First-principles data

According to r2SCAN ΔSCF on r2SCAN+rVV10 geometries, a C atom (in C5H7O2; bonded to 3 H and C; one of 2 alike) of reacted acetylacetone (enol) (split into C5H7O2 (on Hf) and H (on O)) on pristine (001) facet of m-HfO2 (coverage 0.95 × 10¹⁴ cm⁻²) (remark: not checked against measurements; the surface is metastable, as it has a lower form; other products may be lower) has a C 1s CLS (zero at C attached to 3 H and C in gas-phase acacH, with a heavy-atom bond length of 1.50 Å) of 0.08 eV, an initial-state part of the C 1s shift (relative to C bonded to 3 H and C in gaseous Hacac, 1.50 Å from its heavy neighbour) of 1.21 eV and a final-state (screening) part of the C 1s shift (relative to C bonded to 3 H and C in gaseous Hacac, 1.50 Å from its heavy neighbour) of -1.13 eV.